{"compound": "MnRuNiAl", "space_group": "F-43m, no. 216", "method": "AM05", "Θ_D (elastic) [K]": 502.0}
{"compound": "In2Ga2As3Sb", "space_group": "R3m, no. 160", "method": "DFT-PBEsol", "Θ_D (elastic) [K]": 256.1}
{"compound": "CdAlSbSe", "space_group": "R3m, no. 160", "method": "DFT-PBEsol", "Θ_D (elastic) [K]": 231.5}
{"compound": "Ca2PbS3", "space_group": "P-3m1, no. 164", "method": "DFT-PBEsol", "Θ_D (elastic) [K]": 331.1}
{"compound": "VRu5", "space_group": "Cmmm, no. 65", "method": "DFT-PBEsol", "Θ_D (elastic) [K]": 520.1}
{"compound": "Ca2Rh3Cu2B4", "space_group": "Fmmm, no. 69", "method": "DFT-PBEsol", "Θ_D (elastic) [K]": 445.2}
{"compound": "MgZr2Sn", "space_group": "P4/mmm", "method": "DFT-PBEsol", "Θ_D (elastic) [K]": 327.0}
{"compound": "AuCu2Zn", "space_group": "I4/mmm", "method": "DFT-PBEsol", "Θ_D (elastic) [K]": 252.0}
{"compound": "Pt5Ga", "space_group": "Cmmm", "method": "DFT-HSE06", "Θ_D (elastic) [K]": 246.4}
{"compound": "Ga2AlBN4", "space_group": "P-42m, no. 111", "method": "DFT (LDA)", "Θ_D (elastic) [K]": 823.9}
{"compound": "In6P3SbAs2", "space_group": "Cm, no. 8", "method": "DFT-PBEsol", "Θ_D (elastic) [K]": 248.6}
{"compound": "MgMoO4", "space_group": "P21/c, no. 14", "method": "HISS", "Θ_D (elastic) [K]": 241.4}
{"compound": "In4AlP4Sb", "space_group": "Imm2, no. 44", "method": "PET-OMAD-S (machine-learned potential)", "Θ_D (elastic) [K]": 271.0}
{"compound": "Mg2GaBiO6", "space_group": "R3, no. 146", "method": "DFT-PBEsol", "Θ_D (elastic) [K]": 524.5}
{"compound": "InSb2O4Br", "space_group": "P4/mmm, no. 123", "method": "DFT-HSE06", "Θ_D (elastic) [K]": 328.6}
{"compound": "Cd2Hg2S3Te", "space_group": "Pm, no. 6", "method": "Stillinger-Weber (force field)", "Θ_D (elastic) [K]": 225.3}